HfCr2 (Fd-3m): theory against experiment

Lattice constant a
- calculated, DFT-PBE: 7.092 Å
- calculated, DFT-r2SCAN: 7.054 Å
- expt.: 7.14 Å (C15)